[r²SCAN] amorphous In-Ga-Zn oxide (In:Ga:Zn = 5:1:6), In atom (bonded to 6 O at 2.08 to 2.33 Å) (the lower in coupling of 2 such), defect-free, quenched sample 3 (remark: such values missed their lab check, which had only other elements; a learned potential made the glass): quadrupole coupling C_Q of ¹¹⁵In = -239 MHz, field-gradient asymmetry η = 0.60
[r²SCAN] amorphous In2O3 (a-In2O3), In atom (bonded to 5 O; 2.88 Å from the defect) at interstitial H (charge -1; as a hydroxyl; nearest metals In at 2.6 Å, In at 2.6 Å, In at 2.8 Å, In at 2.9 Å and In at 3.0 Å) (remark: such values missed their lab check, which had only other elements; a learned potential made the glass; it may ionize in a larger cell; metals trap two of the electrons, and in HSE06 such forms are almost never as stable as charge +1; includes a lasting rearrangement of the glass): quadrupole coupling C_Q of ¹¹⁵In = -342 MHz, field-gradient asymmetry η = 0.68
[r²SCAN] amorphous InGaZnO4 (a-InGaZnO4), In atom (bonded to 6 O; to 5 O without the defect; 3.02 Å from the defect) at interstitial H (charge -1; as a hydroxyl; nearest metals In at 2.6 Å, Zn at 2.6 Å, Ga at 2.7 Å, Ga at 2.8 Å and In at 3.0 Å) (remark: such values missed their lab check, which had only other elements; a learned potential made the glass; metals trap two of the electrons, and in HSE06 such forms are almost never as stable as charge +1; includes a lasting rearrangement of the glass): quadrupole coupling C_Q of ¹¹⁵In = -321 MHz, field-gradient asymmetry η = 0.61
[HSE06 on r²SCAN geometries] amorphous In-Ga-Zn-O (In:Ga:Zn = 3:1:2), In atom (bonded to 5 O; to 6 O without the defect; 2.31 Å from the defect) at an O vacancy holding one H (charge +1; as H on metal; the missing O was bonded to 3 In and 1 Ga; nearest metals In at 2.0 Å, In at 2.2 Å, In at 2.3 Å, Ga at 2.8 Å and Zn at 3.2 Å) (remark: such values missed their lab check, which had only other elements; a learned potential made the glass): quadrupole coupling C_Q of ¹¹⁵In = -164 MHz
[LAK on r²SCAN geometries] amorphous In-Ga-Zn-O (In:Ga:Zn = 1:1:2), In atom (bonded to 5 O; 3.50 Å from the defect) at interstitial H (charge -1; as a hydroxyl; nearest metals Zn at 2.4 Å, Zn at 2.5 Å, In at 2.7 Å, Zn at 2.8 Å and Zn at 3.3 Å) (remark: such values missed their lab check, which had only other elements; a learned potential made the glass; metals trap two of the electrons, and in HSE06 such forms are almost never as stable as charge +1; includes a lasting rearrangement of the glass): quadrupole coupling C_Q of ¹¹⁵In = 264 MHz
[HSE06 on r²SCAN geometries] amorphous In-Ga-Zn-O (In:Ga:Zn = 2:1:2), In atom (bonded to 5 O; 2.50 Å from the defect) at interstitial H (charge +1; as a hydroxyl; nearest metals Zn at 2.4 Å, In at 2.5 Å, Ga at 2.5 Å, Ga at 2.5 Å and Zn at 2.6 Å) (remark: such values missed their lab check, which had only other elements; a learned potential made the glass): quadrupole coupling C_Q of ¹¹⁵In = 357 MHz
[LAK on r²SCAN geometries] amorphous In-Ga-Zn oxide (In:Ga:Zn = 1:2:1), In atom (bonded to 6 O; 3.48 Å from the defect) at interstitial H (charge -1; as H on metal; nearest metals In at 1.8 Å, Ga at 2.2 Å, Ga at 2.7 Å, Zn at 3.1 Å and In at 3.1 Å) (remark: such values missed their lab check, which had only other elements; a learned potential made the glass; usually not the lowest form at this charge): quadrupole coupling C_Q of ¹¹⁵In = 97 MHz
[LAK on r²SCAN geometries] a-InZnO (In:Zn = 2:1), In atom (bonded to 5 O; 3.51 Å from the defect) at an O vacancy (charge +2; the missing O was bonded to 3 In; nearest metals In at 2.1 Å, In at 2.6 Å, In at 3.4 Å, In at 3.5 Å and In at 3.5 Å) (remark: such values missed their lab check, which had only other elements; a learned potential made the glass): quadrupole coupling C_Q of ¹¹⁵In = 179 MHz
[LAK on r²SCAN geometries] amorphous In-Ga-Zn-O (In:Ga:Zn = 4:1:1), In atom (bonded to 5 O; to 6 O without the defect; 2.19 Å from the defect) at an O vacancy (charge 0; the missing O was bonded to 4 In; nearest metals In at 1.6 Å, In at 2.0 Å, In at 2.2 Å, In at 2.6 Å and Ga at 3.7 Å) (remark: such values missed their lab check, which had only other elements; a learned potential made the glass; it may ionize in a larger cell): quadrupole coupling C_Q of ¹¹⁵In = 90 MHz
[LAK on r²SCAN geometries] amorphous In-Ga-Zn-O (In:Ga:Zn = 10:1:1), In atom (bonded to 6 O; 3.74 Å from the defect) at interstitial H (charge -1; as a hydroxyl; nearest metals Zn at 2.3 Å, Ga at 2.4 Å, In at 2.6 Å, In at 2.6 Å and In at 2.9 Å) (remark: such values missed their lab check, which had only other elements; a learned potential made the glass; it may ionize in a larger cell; metals trap two of the electrons, and in HSE06 such forms are almost never as stable as charge +1; includes a lasting rearrangement of the glass; the sign means little, as η is near 1): quadrupole coupling C_Q of ¹¹⁵In = 119 MHz
[r²SCAN] a-InGaO (In:Ga = 2:1), In atom (bonded to 5 O at 2.05 to 2.22 Å), melt-quench model no. 2, without defects (remark: such values missed their lab check, which had only other elements; a learned potential made the glass): quadrupole coupling C_Q of ¹¹⁵In = -309 MHz, field-gradient asymmetry η = 0.74
[LAK on r²SCAN geometries] a-InGaO (In:Ga = 1:1), In atom (bonded to 5 O; 3.51 Å from the defect) at an O vacancy holding one H (charge -1; as H on metal; the missing O was bonded to 4 In; nearest metals In at 2.1 Å, In at 2.3 Å, In at 2.3 Å, In at 2.6 Å and Ga at 3.1 Å) (remark: such values missed their lab check, which had only other elements; a learned potential made the glass; it may ionize in a larger cell; metals trap two of the electrons, and in HSE06 such forms are almost never as stable as charge +1): quadrupole coupling C_Q of ¹¹⁵In = -185 MHz
[HSE06 on r²SCAN geometries] amorphous In-Ga-Zn oxide (In:Ga:Zn = 3:1:1), In atom (bonded to 5 O; 3.18 Å from the defect) at an O vacancy holding one H (charge +1; as H on metal; the missing O was bonded to 1 In and 3 Zn; nearest metals Zn at 2.0 Å, Zn at 2.1 Å, Zn at 2.4 Å, In at 2.5 Å and In at 3.0 Å) (remark: such values missed their lab check, which had only other elements; a learned potential made the glass): quadrupole coupling C_Q of ¹¹⁵In = 274 MHz
[HSE06 on r²SCAN geometries] amorphous In-Ga-Zn oxide (In:Ga:Zn = 3:2:1), In atom (bonded to 6 O and 1 H; to 6 O without the defect; 2.40 Å from the defect) at an O vacancy holding two H (charge 0; as two H on metals; the missing O was bonded to 2 In and 1 Zn; nearest metals In at 2.0 Å, Zn at 2.3 Å, In at 2.4 Å, Ga at 2.8 Å and Ga at 3.4 Å) (remark: such values missed their lab check, which had only other elements; a learned potential made the glass): quadrupole coupling C_Q of ¹¹⁵In = 146 MHz
[HSE06 on r²SCAN geometries] amorphous In-Ga-Zn-O (In:Ga:Zn = 2:2:1), In atom (bonded to 6 O; 3.56 Å from the defect) at interstitial H (charge -1; as a hydroxyl; nearest metals Ga at 2.7 Å, Zn at 2.7 Å, In at 2.9 Å, In at 2.9 Å and In at 3.1 Å) (remark: such values missed their lab check, which had only other elements; a learned potential made the glass; metals trap two of the electrons, and in HSE06 such forms are almost never as stable as charge +1): quadrupole coupling C_Q of ¹¹⁵In = 215 MHz
[LAK on r²SCAN geometries] amorphous In-Ga-Zn-O (In:Ga:Zn = 2:1:3), In atom (bonded to 5 O; to 6 O without the defect; 2.59 Å from the defect) at an O vacancy holding one H (charge -1; as H on metal; the missing O was bonded to 2 In and 2 Zn; nearest metals Zn at 1.9 Å, In at 1.9 Å, Zn at 2.3 Å, In at 2.6 Å and Zn at 3.7 Å) (remark: such values missed their lab check, which had only other elements; a learned potential made the glass; it may ionize in a larger cell; metals trap two of the electrons, and in HSE06 such forms are almost never as stable as charge +1): quadrupole coupling C_Q of ¹¹⁵In = -204 MHz